{"compound": "an O vacancy in amorphous InGaZnO4", "system": "168-atom sample no. 2", "method": "DFT-r2SCAN", "remark": "a learned potential made the glass; not checked against measurements; the RPA puts such levels lower in energy", "Ec − E(+2/0), lowest-energy site for each charge state [eV]": -0.50}